Calculated properties

At the r²SCAN level, CoAl2Si2 in C2/m shows a density of states N(E) averaged over approximately EF ± 0.2 eV of 0.269 states/eV per atom.

At the HSE12 level, SrCu₂Ga₂ in P4/nmm, #129 shows a density of states N(E) averaged over approximately EF ± 0.2 eV of 0.357 states/eV per atom.

At the GGA-PBEsol level, MgHf₂Ni₄Al in P3̄m1, #164 shows a density of states N(E) averaged over approximately EF ± 0.2 eV of 0.634 states/eV per atom.

According to MGGAC, V₃Se₂Te₄ in P3m1, #156 (moments aligned ferromagnetically) has a density of states N(E) averaged over approximately EF ± 0.2 eV of 0.213 states/eV per atom, a spin polarization around the Fermi energy of 45.67 % and a maximum spin magnetic moment on a single atom of 1.358 Bohr magnetons.

According to r2SCAN+D3(BJ), PdGeSe4 in P2/m (+3% biaxial strain in the (100) plane) has a density of states N(E) averaged over approximately EF ± 0.2 eV of 0.198 states/eV per atom, an elastic strain energy of 18.04 meV/atom and an average in-plane stress (tensile positive) of 4.187 GPa.

According to LDA, Sc2FeCo3 in R-3m (+0.8% biaxial strain in the (0001) plane) has a density of states N(E) averaged over approximately EF ± 0.2 eV of 0.983 states/eV per atom, a spin polarization around the Fermi energy of -13.81 % and a maximum spin magnetic moment on a single atom of 1.524 Bohr magnetons.

At the r²SCAN level, Cr₄Cu₂CN in Pmm2, #25 (uniaxial strain ε = -0.75% along [001]) (remark: doubtful) shows a density of states N(E) averaged over approximately EF ± 0.2 eV of 0.706 states/eV per atom, a spin polarization around the Fermi energy of -16.00 % and a maximum spin magnetic moment on a single atom of 2.356 Bohr magnetons.

According to HSE06, Fe4Co5 in I4/mmm has a density of states N(E) averaged over approximately EF ± 0.2 eV of 0.276 states/eV per atom, a spin polarization around the Fermi energy of -23.57 % and a maximum spin magnetic moment on a single atom of 3.244 Bohr magnetons.

According to LAK, RhPd4Zn5 in P4/mmm has a density of states N(E) averaged over approximately EF ± 0.2 eV of 0.253 states/eV per atom.

According to GGA-PBEsol, B19 VPt in Pmma, #51 (at 2.5 GPa) has a density of states N(E) averaged over approximately EF ± 0.2 eV of 0.966 states/eV per atom and a Fermi-surface average of vF of 3.187 10⁵ m/s.

At the WC level, LaAu₄Ga₃ in P4/mmm, #123 shows a density of states N(E) averaged over approximately EF ± 0.2 eV of 0.481 states/eV per atom.

According to PBEsol+SOC, In2NBi in P4/nmm (on the lattice of La2NBi) has a density of states N(E) averaged over approximately EF ± 0.2 eV of 0.536 states/eV per atom.